1. SnSSe in #186, isolated sheet, layer count 2: r2SCAN+D3(BJ) (remark: doubtful) E_vac − E_VBM 6.66 eV
2. WMoSTe3 in #26, isolated sheet, 1L: PBEsol (remark: doubtful) CBM depth below vacuum 3.64 eV